DFT results

The etch step (*O)3Si(CH3) + HF(g) + H2O(g) → (*O)3SiF + CH4(g) + H2O(g) (HF replacing CH3, with H2O as the proton's relay) on amorphous SiO2 with 4.1 Si-CH3 per nm² (at a site where one Si atom starts bonded to O at 1.62, O at 1.64, O at 1.67, C at 1.85 Å, 1.45 nm² cell) was studied in ωB97M-V//r²SCAN+rVV10 with a CCSD(T) cluster correction (remark: not checked against measurements; one patch of a glass that a learned potential made; one site of one small amorphous model), where its coadsorption energy of the two molecules before reaction (negative = bound) equals -0.89 eV.